{"formula": "Hf4S4Se6Zr", "sg": "Cm", "xc": "r2SCAN+rVV10+SOC", "remark": "doubtful: it includes the strain energy of another functional's geometry", "formation energy per atom [eV/atom]": -1.68}
{"formula": "B2 AlCo", "sg": "Pm-3m", "case": "Hf_Al defect, 1/16 substitution", "xc": "r2SCAN meta-GGA", "unit-cell edge length a [angstrom]": 2.847, "average distance from the impurity site to the 8 nearest atoms [angstrom]": 2.514, "relative change in volume per atom [%]": 2.507}